| Crystal | Space group | Method | Result |
|---|---|---|---|
| Ca₅Ag₄Al | P4/mmm, no. 123 | r2SCAN | real dielectric function ε1(633 nm) -7.5; ε″(633 nm) 7.6 |
| PbZrO₃ (lead zirconate) | R-3, no. 148 | r²SCAN+rVV10 | avg. Bader vol. (Pb) 24.7 Å3; avg. Bader vol. (Zr) 10.1 Å3; avg. Bader vol. (O) 15.6 Å3 |